Computed values

At the RPBE//r2SCAN+rVV10 level, the removal of one surface atom as SiBr4(g) on reconstruction of the clean β-phase Si3N4 (0001) face, with 1.3 N removed per nm² and 3 Br put in place of each (1.50 nm² supercell) (remark: not checked against measurements; a rebuilt layer, which a real surface needn't reach; an upper bound) shows an E_removal (easiest site found, any ligands from the surface) of 7.36 eV.